Zn2HfTiN4 (Pc), (001) surface by r²SCAN -> surface formation energy 1.80 J m⁻²
Gd2Si2O7(110) (C2/m, No. 12) by r²SCAN -> surface formation energy 1.06 J m⁻²
Be3Au2(010) (Cmcm, No. 63) by r²SCAN -> surface formation energy 0.90 J m⁻²
Ga2Ti5C3(0001) (R-3m, No. 166) by r²SCAN -> surface formation energy 2.22 J m⁻²
CH2BN(010) (Pmm2, No. 25) by r²SCAN+rVV10 -> surface formation energy 0.16 J m⁻²
Hf2GeN4(311) (Fd-3m, No. 227) by r²SCAN -> surface formation energy 1.76 J m⁻²
Mg3GeSe4(001) (P4/nmm, No. 129) by r²SCAN+rVV10 -> surface formation energy 0.39 J m⁻²
GaZn2CuS4(100) (I-4, No. 82) by r²SCAN -> surface formation energy 1.09 J m⁻²
GaIn8Ag3(22-1) (C2, No. 5) by r²SCAN -> surface formation energy 0.61 J m⁻²
Ru3BaO6(013) (Cmcm, No. 63) by r²SCAN (remark: may be polar) -> surface formation energy 1.05 J m⁻²
Mo4Y2O15(111) (P2_1/c, No. 14) by r²SCAN -> surface formation energy 0.53 J m⁻²
ReTa3(112) (Immm, No. 71) by r²SCAN -> surface formation energy 2.95 J m⁻²
orthorhombic BeSiN2(210) by r²SCAN+rVV10 -> surface formation energy 2.94 J m⁻²
ZrO (Pm-3m), (100) surface by r²SCAN -> surface formation energy 1.28 J m⁻²
MnTa(111) (Pm-3m, No. 221), NSP calculation by r²SCAN -> surface formation energy 3.74 J m⁻²
PbMg2N(01-12) (R-3m, No. 166) by r²SCAN -> surface formation energy 0.68 J m⁻²
In3SnO6 (R-3), (0001) surface by r²SCAN -> surface formation energy 0.45 J m⁻²
SrBrF5(10-1) (P2_1/m, No. 11) by r²SCAN -> surface formation energy 0.17 J m⁻²
TiSc2B4S(0001) (P-6m2, No. 187) by r²SCAN -> surface formation energy 1.66 J m⁻²
BeLa2O4(011) (Pnma, No. 62) by r²SCAN -> surface formation energy 0.71 J m⁻²
BaSr7Ga4Nb4O24 (P3m1), (10-11) surface by r²SCAN (remark: perhaps lowered by a distortion) -> surface formation energy 1.27 J m⁻²
Ta5Ga3C (P63/mcm), (0001) surface by r²SCAN -> surface formation energy 2.73 J m⁻²
Mg2AsI6Br(10-13) (P-3, No. 147) by r²SCAN -> surface formation energy 0.06 J m⁻²
TaZn2 (Fd-3m), (110) surface by r²SCAN+rVV10 -> surface formation energy 2.43 J m⁻²